{"formula": "hydroxylated α-cristobalite SiO₂(101) with 4.9 single silanols per nm²", "case": "reaction O-Fe(iPr-amd)* + H2S → O-Fe(SH)* + HiPr-amd (co-reactant's ligand exchange; following O-H* + Fe(iPr-amd)2 → O-Fe(iPr-amd)* + HiPr-amd; the grafted Fe is bonded to one O and one OH of the surface; iPr-amd = N,N'-diisopropylacetamidinato), 1.63 nm² surface cell", "xc": "transition-state theory on r2SCAN+rVV10", "remark": "this method missed its lab check on barriers; the products lie above the transition state", "log10 of the rate constant in s⁻¹ from the adsorbed state at 100 °C": 9.7, "log10 of the rate constant in s⁻¹ from the adsorbed state at 200 °C": 10.3, "log10 of the rate constant in s⁻¹ from the adsorbed state at 300 °C": 10.6, "log10 of the rate constant in s⁻¹ from the adsorbed state at 400 °C": 10.9}